DFT results

Calculations on fcc Rh Σ9 (221)[1-10] symmetrical tilt grain boundary with C impurity (area per solute atom of 0.87 nm²) with DFT-r2SCAN (remark: this method missed its lab check) yield a segregation energy from an interstitial site in bulk Rh (negative if bound) (most stable site) of -0.65 eV.